First-principles data

rev-vdW-DF2 run on CH3CC adsorbed on Ru(0001) precovered with 2.0 CN per nm², 1.02 nm² cell finished: net atoms-in-molecules (AIM) charge of the adsorbate = -0.66 e, Δφ on adsorption = -0.42 eV, wavenumber of the stiffest harmonic adsorbate mode = 3014 cm⁻¹
r²SCAN+rVV10 run on adsorbed F atom on the bare (110) surface of RuAl, coverage 1.00 per nm² finished: net QTAIM charge of the adsorbate = -0.86 e, ΔΦ = 0.14 eV, absolute net spin population of the adsorbate from Hirshfeld analysis = 0.00 Bohr magnetons
rev-vdW-DF2 run on Mo(PF3)2/t-MoSi2(112) (Si-terminated) finished: net atoms-in-molecules (AIM) charge of the adsorbate = -0.13 e, work-function difference between the surface with and without the adsorbate, one adsorbate per 1.24 nm² = 0.61 eV, wavenumber of the stiffest harmonic adsorbate mode = 837 cm⁻¹
rev-vdW-DF2 run on adsorbed CH2C(O)O on Rh(111) finished: net atoms-in-molecules (AIM) charge of the adsorbate = -0.71 e, work-function difference between the surface with and without the adsorbate, one adsorbate per 1.01 nm² = 0.05 eV, wavenumber of the stiffest harmonic adsorbate mode = 3091 cm⁻¹
r²SCAN+rVV10 run on SiF4 adsorbed on α-cristobalite SiO2(101) with a mixed termination of 2.4 trimethylsiloxy and 2.4 OH nm⁻², coverage 0.61 per nm², intact (remark: one of several forms of this termination; at best metastable, as a reacted form is lower in r2SCAN+rVV10) finished: net QTAIM charge of the adsorbate = -0.04 e, adsorption-induced change in vacuum level, ΔE_vac = 0.09 eV
r²SCAN+rVV10 run on AlMe2Cl on clean Cu(100), coverage 0.99 per nm², intact finished: net QTAIM charge of the adsorbate = -0.02 e, ΔΦ = -0.09 eV
rev-vdW-DF2 run on N2H4 adsorbed on Mo(110) with an Cl precoverage of 5.3 nm⁻², 1.12 nm² cell finished: net atoms-in-molecules (AIM) charge of the adsorbate = 0.11 e, Δφ on adsorption = -0.83 eV, wavenumber of the stiffest harmonic adsorbate mode = 3365 cm⁻¹
r²SCAN+rVV10 run on MoCl5 adsorbed on bare NiSi(010), in the setting Pnma, whose b is the shortest axis, coverage 0.89 per nm², intact (remark: partly dissociated, with a bond stretched by over 18%; the thin slab distorts; the surface is metastable, as it has a lower form; at best metastable, as a reacted form is lower in r2SCAN+rVV10) finished: net QTAIM charge of the adsorbate = -1.59 e, ΔΦ = 0.69 eV, absolute net spin population of the adsorbate from Hirshfeld analysis = 1.94 Bohr magnetons
rev-vdW-DF2 run on CH2CN adsorbed on the N/Ti-terminated TiN(100) surface finished: net atoms-in-molecules (AIM) charge of the adsorbate = -0.66 e, work-function difference between the surface with and without the adsorbate, one adsorbate per 1.07 nm² = 0.46 eV, wavenumber of the stiffest harmonic adsorbate mode = 3057 cm⁻¹
rev-vdW-DF2 run on SiH on Si-terminated C54-TiSi2(111) finished: net atoms-in-molecules (AIM) charge of the adsorbate = -0.25 e, work-function difference between the surface with and without the adsorbate, one adsorbate per 1.36 nm² = -0.06 eV, wavenumber of the stiffest harmonic adsorbate mode = 2107 cm⁻¹
r²SCAN+rVV10 run on NH2 adsorbed on the hydroxylated (-111) surface of monoclinic HfO2 carrying 2.3 terminal OH, 2.3 bridging OH and 2.3 H2O per nm², coverage 0.76 per nm², intact finished: net QTAIM charge of the adsorbate = -0.05 e, adsorption-induced change in vacuum level, ΔE_vac = -0.34 eV, absolute net spin population of the adsorbate from Hirshfeld analysis = 0.79 Bohr magnetons
rev-vdW-DF2 run on Mo(PF3)6/Mo3Si(110) (Si-terminated, Si precoverage 8.9 nm⁻²), 2.03 nm² cell finished: net atoms-in-molecules (AIM) charge of the adsorbate = -0.11 e, Δφ on adsorption = -0.03 eV, wavenumber of the stiffest harmonic adsorbate mode = 911 cm⁻¹
rev-vdW-DF2 run on (CH3)2NNH2 adsorbed on Ir(111) precovered with 11.6 F per nm², 1.03 nm² cell finished: net atoms-in-molecules (AIM) charge of the adsorbate = 0.66 e, Δφ on adsorption = -1.83 eV, wavenumber of the stiffest harmonic adsorbate mode = 3202 cm⁻¹
rev-vdW-DF2 run on SiHCl2 adsorbed on the Co/Si-terminated CoSi2(110) surface finished: net atoms-in-molecules (AIM) charge of the adsorbate = -0.15 e, work-function difference between the surface with and without the adsorbate, one adsorbate per 1.21 nm² = 0.14 eV, wavenumber of the stiffest harmonic adsorbate mode = 1609 cm⁻¹
r²SCAN+rVV10 run on SiH2Cl2 precursor or reactant on a fluorinated hexagonal wurtzite ZnO(10-10) surface with 11.9 fluorine atoms per nm², coverage 0.75 per nm², intact (remark: the surface is metastable, as it has a lower form; at best metastable, as a reacted form is lower in r2SCAN+rVV10) finished: net QTAIM charge of the adsorbate = 0.05 e, adsorption-induced change in vacuum level, ΔE_vac = -0.53 eV
rev-vdW-DF2 run on Mo(HCl)(NH)Cl2 adsorbed on the Mo/N-terminated (001) surface of β-Mo2N (remark: some starts fell apart, so it may be short-lived) finished: net atoms-in-molecules (AIM) charge of the adsorbate = -0.91 e, work-function difference between the surface with and without the adsorbate, one adsorbate per 1.08 nm² = -0.38 eV, wavenumber of the stiffest harmonic adsorbate mode = 3360 cm⁻¹